Simulation summary

According to DFT-HSE06, ordered In0.6Ga0.4P0.2Sb0.8 in Imm2 (remark: doubtful) has a calculated minimum direct energy gap of 0.244 eV.
According to DFT-HSE06, the (010) surface of FrAsH in C2/m (8.6 Å film) has an ionisation energy of 2.74 eV.
According to DFT-PBEsol, Be3Zn3SiGe5As12 in C2 has a formation energy of -0.14 eV per atom.
According to MS1, a V_Pd (q = 0) center (next to 2 Nb, 8 Pd and 2 Sn) in NbPd6Sn in P4/mmm (32-atom cell, from the pure elements) (remark: doubtful: it includes the strain energy of another functional's geometry) has a formation energy E_f of 1.92 eV.
According to SCAN+rVV10, HgPbTe2 in P4/mmm has a mixing energy relative to PbTe and HgTe in the Fm-3m structure of 66.70 meV/atom.
At the DFT-r2SCAN level, the (11-20) surface of Sr2Ag2PBi in P3m1 (4.6 Å film) shows a calculated band gap Eg of 0.86 eV.
At the MGGAC level, a thin film exposing the (110) face of TaOsSb (about 13 Å thick (on the ordered crystal's own axes), with As for the outermost Sb) shows an ionisation energy of 4.22 eV.
According to DFT-PBEsol, ordered CdSiSb1.5As0.5 in C2 has a formation energy of 0.06 eV per atom.
At the DFT (LDA) level, CaPdAgSi2 in I-4m2 (remark: doubtful: it includes the strain energy of another functional's geometry) shows a formation energy of -0.59 eV per atom.
At the rev-vdW-DF2 level, a Bi_Ga center in SC16 gallium(III) arsenide (1 in 16) (remark: doubtful: it includes the strain energy of another functional's geometry) shows a ΔE_sub of 1.09 eV.
At the DFT-PBEsol level, a Vac_O (q = 0) center (3-fold site) in BaVS2O8 in R-3 (36-atom cell) shows a calculated largest Eg near the Fermi energy of 0.907 eV and a calculated occupied-unoccupied gap of 0.907 eV.
According to rVV10, a 2D form of ordered WS1.4Se0.6 in Cm (1 layer) (remark: doubtful) has an electron affinity χ of 3.84 eV.